DFT results

## 4H-SiC in P63mc, W interstitial defect (W_i), 4H polytype, charge +1, spin 1/2, about C3v symmetry, nucleus: Si with 4 C at 1.77 to 2.05 Å and 1 W at 2.21 Å, 2.21 Å from the atom with the most spin, mean of 3 alike
r2SCAN on HSE06 geometries results
remark: the isotropic part lacks core polarization
isotropic ²⁹Si hyperfine coupling a: 10.3 MHz
axial ²⁹Si hyperfine coupling b (A∥ = a + 2b): -1.83 MHz